DFT results

We ran rVV10 on P$_\text{Se}$ in 2H-NbSe$_2$ (1 in 36) and found that its energy of substitution is 0.78 eV.

When the (100) surface of tetragonal Mg-Ir-Zn compound MgIrZn$_2$ [I4/mmm] (5.7 Å film) is calculated with LDA, the vacuum work function is 4.18 eV.

We ran RS-DDH on neutral V$_\text{As}$ (site 3 of 3) in orthorhombic Al$_7$P$_3$As$_3$Sb [Imm2] (28-atom cell) (remark: doubtful) and found that its net spin magnetisation per cell is 0.000 μB and its highest spin moment of any atom is 0.000 μB.

We ran r2SCAN on tetragonal copper niobium antimonide (CuNb$_2$Sb$_3$) [P-4m2] and found that its mean density of states in a window of roughly ±0.4 eV centred on E$_F$ is 0.556 states/eV per atom.

When monoclinic lutetium indium iodide (LuInI$_6$) [C2] is calculated with r2SCAN+D3(BJ), the electron band mass is 1.26 m₀.

We ran HSE06 on Na$_\text{Al}$ in cubic W-Al compound WAl$_{12}$ [Im-3] (1 in 24) and found that its mean density of states in a window of roughly ±0.4 eV centred on E$_F$ is 0.312 states/eV per atom.

We ran PBEsol on the (100) surface of tetragonal AgSrTeF [P4/nmm] (4.3 Å film) and found that its surface energy per unit area is 0.48 J/m^2.

When the (111) surface of cubic Te [Pm-3m] (9.1 Å film) is calculated with LDA, the surface energy per unit area is 0.55 J/m^2.

When Pd$_\text{Li}$ in trigonal sodium lithium lanthanum phosphide (NaLi$_2$LaP$_2$) [P-3m1] (1 in 18) is calculated with HSE06, the calculated largest gap near E$_F$ is 1.077 eV and the calculated gap between the highest occupied and lowest unoccupied levels is 0.000 eV.

When monoclinic scandium gallium aluminum nitride (Sc$_2$GaAlN$_4$) [C2/m] is calculated with r2SCAN+SOC (remark: doubtful: it includes the strain energy of another functional's geometry), the ΔH$_f$ is -1.44 eV/atom.

When a neutral As vacancy (site 1 of 5) in Ga2Al3As5 [Cm] (30-atom cell) is calculated with WC (remark: doubtful), the net spin magnetisation per cell is 0.001 μB and the highest spin moment of any atom is 0.000 μB.

We ran HSE06 on the (100) surface of tetragonal Ru$_2$LaGeSi [I4mm] (8.5 Å film) and found that its mean density of states in a window of roughly ±0.2 eV centred on E$_F$ is 0.643 states/eV per atom.

When monoclinic Pd-Au-Ag-In compound Pd$_2$AuAg$_2$In$_2$ [C2/m] is calculated with PBEsol, the ΔH$_f$ is -0.25 eV/atom.

We ran mBEEF on Sn2Si6C2Ge5P [P1] (close pair) and found that its mean density of states in a window of roughly ±0.4 eV centred on E$_F$ is 0.141 states/eV per atom.

When neutral V$_\text{Te}$ (site 2 of 2) in orthorhombic palladium telluride (PdTe$_2$) [Pnma] (24-atom cell) is calculated with r2SCAN+SOC, the mean density of states in a window of roughly ±0.4 eV centred on E$_F$ is 0.480 states/eV per atom.

When neutral Se$_\text{Pt}$ (site 1 of 5) in trigonal Pt$_5$SSe$_8$Te [P3m1] (45-atom cell) is calculated with GFN1-xTB (tight binding), the mean density of states in a window of roughly ±0.4 eV centred on E$_F$ is 0.290 states/eV per atom.